AgGaTe2(110) (I-42d)/K2S3(010) (Cmc21), coincidence cell 2 was studied in r2SCAN+rVV10 with HSE06 band edges, where its barrier height for holes going from AgGaTe2 to K2S3 equals 0.296 eV and its barrier height for electrons going from K2S3 to AgGaTe2 equals -1.01 eV.
NaYS2(10-14) (R-3m)/CuInSe2(110) (I-42d) was studied in r2SCAN+rVV10 with HSE06 band edges, where its barrier height for holes going from NaYS2 to CuInSe2 equals -1.37 eV and its barrier height for electrons going from CuInSe2 to NaYS2 equals 1.07 eV.
MoO3(100) (Pnma)/AuI(001) (P42/ncm) was studied in r2SCAN+rVV10 with HSE06 band edges, where its barrier height for holes going from MoO3 to AuI equals -2.53 eV and its barrier height for electrons going from AuI to MoO3 equals -1.43 eV.
Within r2SCAN+rVV10 with HSE06 band edges, TeO3(01-12) (R-3c)/AgInS2(101) (I-42d) is found to have a barrier height for holes going from TeO3 to AgInS2 of -2.46 eV and a barrier height for electrons going from AgInS2 to TeO3 of -0.766 eV.